Computed values

formula, symmetry, case, functional, remark, result
cobalt monosilicide, P2₁3, "C bound to the Si vacancy, C adjacent to 7 Co, counting the cost of creating the vacancy, diamond as C source, pure Si as sink for the removed atom", r²SCAN+rVV10 on rescaled r²SCAN geometries, not checked against measurements, dissolution energy neglecting zero-point vibrations 4.11 eV
tungsten disilicide, I4/mmm, "substitutional Na impurity at the W site (Na_W), Δμ_i ≤ 0 and vacancy E_f ≥ 0 as the only bounds on the rich limits, no limits from other compounds", optB86b-vdW on r²SCAN geometries, not checked against measurements; may not be converged with the cell's size, heat of solution of bulk sodium at the W-rich limit 3.91 eV; heat of solution of bulk sodium at the Si-rich limit 2.99 eV
MoP, P-6m2, "H trapped at a vacancy of P, H next to 3 Mo and 1 P, including the vacancy's formation, H taken from H2 gas, removed P referred to the pure element", RPBE on rescaled r²SCAN geometries, not checked against measurements, dissolution energy neglecting zero-point vibrations 2.67 eV; solution energy with zero-point vibrational energy (ZPVE) evaluated at the r2SCAN level 2.67 eV
trinickel aluminide, Pm-3m, "Cl interstitial (Clᵢ), lowest-energy site, Cl referenced to HCl with H₂ as by-product", r²SCAN+rVV10 on rescaled r²SCAN geometries, "not checked against measurements; run without spin, though r2SCAN would give the crystal moments; the small cell strains the interstitial, raising its energy", dissolution energy neglecting zero-point vibrations 4.97 eV; solution energy with zero-point vibrational energy (ZPVE) evaluated at the r2SCAN level 5.00 eV
amorphous AlN with one added K atom, -, "charge q = +1, E_F − E_VBM = E_g/2, mean of the per-cell minimum-energy sites", PBEsol on r²SCAN geometries, not checked against measurements; a learned potential made the glass; the glass settled further in some cells, E_sol (ref. bulk K) 0.77 eV; dissolution energy with respect to a free K atom -0.16 eV
amorphous SiO₂ with one added In atom, -, "q = 0, ensemble mean over amorphous models, lowest-energy site in each", r2SCAN, not checked against measurements; a learned potential made the glass, E_sol (ref. bulk In) 2.12 eV; dissolution energy with respect to a free In atom -0.27 eV
amorphous SiBCN with 8% H and one added Ru atom, -, "charge q = +4, E_F − E_VBM = E_g/2, mean of the per-cell minimum-energy sites", PBEsol on r²SCAN geometries, not checked against measurements; the glass is a bond-switching model; the guest binds to a flaw of the glass in some cells; the glass settled further in some cells; charge or spin leaves the guest in some cells, E_sol (ref. bulk Ru) 5.68 eV; dissolution energy with respect to a free Ru atom -2.09 eV
organosilicate glass (SiCOH) with CH2 as a quarter of its bridges (modelled as Si32C16O48H32), -, "one Kr atom, at one cell's lowest site, centred 3.37 Å from the nearest atom of the undisturbed glass, closest contact Kr to H 3.39 Å", rev-vdW-DF2 on r²SCAN+rVV10 geometries, not checked against measurements; the glass is a bond-switching model, "E_sol (vs. free gas, < 0 if bound) -0.31 eV"
"silicon oxycarbide (amorphous, 9 at% C, 0 at% H, model formula Si₄₂C₁₀O₆₄)", -, "one CO molecule, energetically preferred site in one glass model, centered 3.23 Å from the nearest atom of the unperturbed network, closest approach C–O at 3.12 Å", PBE0-D3(BJ) on r²SCAN+rVV10 geometries, "not checked against measurements; the glass is a bond-switching model; for the intact gas, which may also react with the glass", "E_sol (vs. free gas, < 0 if bound) -0.35 eV"
cobalt aluminide, Pm-3m, "S bound to the Co vacancy, S with 8 Al and 6 Co neighbors, incl. vacancy formation, μ_S from H₂S with H₂ released, μ_Co from pure Co", PBEsol on rescaled r²SCAN geometries, "not checked against measurements; run without spin, though r2SCAN would give the crystal moments", dissolution energy neglecting zero-point vibrations 2.99 eV; solution energy with zero-point vibrational energy (ZPVE) evaluated at the r2SCAN level 2.89 eV
copper dialuminide, I4/mcm, "substitutional In impurity at the Cu site (In_Cu), Δμ_i ≤ 0 and vacancy E_f ≥ 0 as the only bounds on the rich limits, no limits from other compounds", optB86b-vdW on r²SCAN geometries, not checked against measurements, heat of solution of bulk indium at the Cu-rich limit 1.83 eV; heat of solution of bulk indium at the Al-rich limit 1.35 eV
an extra Ru atom in amorphous GeSe2, -, "charge +3, Fermi level at mid-gap, mean over cells' lowest sites", r2SCAN, not checked against measurements; a learned potential made the glass; the guest binds to a flaw of the glass in some cells; charge or spin leaves the guest in some cells, E_sol (ref. bulk Ru) 2.22 eV; dissolution energy with respect to a free Ru atom -4.05 eV
amorphous CaMgSi₂O₆ with one added Co atom, -, "charge q = -1, E_F − E_VBM = E_g/2, mean of the per-cell minimum-energy sites", r²SCAN+rVV10 on r²SCAN geometries, not checked against measurements; a learned potential made the glass, E_sol (ref. bulk Co) 4.02 eV; dissolution energy with respect to a free Co atom -0.87 eV
trimolybdenum silicide, Pm-3n, "F bound to the Mo vacancy, F coordinated by 3 Mo and 3 Si, vacancy formation energy included, F referenced to F₂ gas and removed Mo to elemental Mo", PBEsol on rescaled r²SCAN geometries, not checked against measurements, dissolution energy neglecting zero-point vibrations 1.10 eV; solution energy with zero-point vibrational energy (ZPVE) evaluated at the r2SCAN level 1.12 eV
low-k organosilicate glass (SiCOH) with a 2:3 CH3:Si ratio (Si₂₇C₁₈O₄₅H₅₄ supercell), -, "one Ne atom, energetically preferred site in one glass model, centered 2.35 Å from the nearest atom of the unperturbed network, closest approach Ne–H at 2.49 Å", PBE0-D3(BJ) on r²SCAN+rVV10 geometries, not checked against measurements; the glass is a bond-switching model, "E_sol (vs. free gas, < 0 if bound) -0.03 eV"
amorphous phosphosilicate with a 1:8 phosphorus-to-silicon atom ratio (represented by Si₃₂P₄O₇₄), -, "one CO2 molecule, energetically preferred site in one glass model, centered 2.7 Å from the nearest atom of the unperturbed network, closest approach C–O at 2.86 Å", r²SCAN on r²SCAN+rVV10 geometries, not checked against measurements; the glass is a bond-switching model; bonds of the glass change, "E_sol (vs. free gas, < 0 if bound) -0.10 eV"